## MoPd6Zn (P4/mmm), neutral Mo-on-Zn antisite, 32-atom cell, from the pure elements
r2SCAN results
defect formation enthalpy ΔH_f: 2.45 eV

## Mo3S5Te (Cm)
r2SCAN+D3(BJ) results
cell volume per atom: 19.3 Å^3/atom

## wolframite nickel tungsten oxide, (110) slab, thickness t = 10.6 Å
LDA+U results
remark: not the ground state
E_vac − E_VBM: 7.78 eV

## Nb4W3 (R-3m), (0001) slab, thickness t = 13.0 Å
TASK results
density of states N(E) averaged over approximately E_F ± 0.2 eV: 0.722 states/eV per atom